{"formula": "barium nickel zinc arsenide BaNiZnAs2", "sg": "No. 119", "xc": "WC", "calculated band gap Eg [eV]": 0.0}
{"formula": "calcium zinc germanide CaZnGe", "sg": "No. 194", "xc": "HSEsol", "near-Fermi-level density of states (DOS, window half-width ≈ 0.2 eV) [states/eV per atom]": 0.118}
{"formula": "AlB2-type hafnium diboride", "xc": "optB86b-vdW", "ρ0 × λ (∥ c) [10⁻¹⁶ Ω m²]": 22.57}
{"formula": "ZnSnO3", "sg": "Pnma", "xc": "PBEsol", "highest zone-center phonon frequency of the computed cell [1/cm]": 677.0}
{"formula": "intermetallic Zr2PdNi3Al2", "sg": "No. 156", "xc": "r2SCAN", "resistivity ρ at 300 K [μΩ·cm]": 27}
{"formula": "BiSbV2O8", "sg": "No. 3", "case": "+1.5% biaxial strain in the (100) plane", "xc": "PBEsol", "remark": "without LO-TO splitting", "highest optical phonon frequency at Γ [1/cm]": 882}
{"formula": "Sc2C (discandium carbide)", "sg": "No. 166", "xc": "LDA", "near-Fermi-level density of states (DOS, window half-width ≈ 0.4 eV) [states/eV per atom]": 0.783}
{"formula": "Ca3Ta2O8", "sg": "R-3m", "xc": "MACE-MPA-0 (machine-learned potential)", "remark": "without LO-TO splitting", "highest optical phonon frequency at Γ [1/cm]": 869}
{"formula": "intermetallic LaPtCu4", "sg": "No. 216", "xc": "r2SCAN", "formation energy per atom [eV atom⁻¹]": -0.3}
{"formula": "magnesium platinum oxide MgPtO3", "sg": "No. 63", "xc": "PBEsol", "atomic volume [Å³/atom]": 10}
{"formula": "RhAsSe", "sg": "P213", "xc": "r2SCAN", "formation energy per atom [eV atom⁻¹]": -0.7}
{"formula": "CsIn4Br5", "sg": "I4/m", "xc": "LAK", "electron effective mass [mₑ]": 0.59}
{"formula": "YScAlN3", "sg": "P3m1", "case": "-1.6% uniaxial strain along [1-100]", "xc": "PBEsol", "atomic volume [Å³/atom]": 11}
{"formula": "Li2MgGeS2Se2", "sg": "C2", "xc": "MS-PBEl", "formation energy per atom [eV atom⁻¹]": -1.0}
{"formula": "InAl3N3As", "sg": "P3m1", "xc": "PBEsol", "softest optical mode frequency at q = 0 (negative if unstable) [1/cm]": 72.09}
{"formula": "Na5F4Br", "sg": "No. 87", "xc": "r²SCAN+D3(BJ)", "formation energy per atom [eV atom⁻¹]": -2.7}